Within GGA-PBEsol, LiMg (space group P-6m2) is found to have a theoretical density of 1.238 g/cm³, a nearest-neighbor distance averaged over all atoms of 3.093 Å, a cell parameter a of 3.096 Å, a c-axis lattice parameter of 5.047 Å and a mean bond length between the Mg site and its 12 nearest neighbours of 3.094 Å. Within mBJ, B2AsSb (space group R3m) (+1.5% uniaxial strain along [0001]) is found to have an electron effective mass of 0.32 mₑ.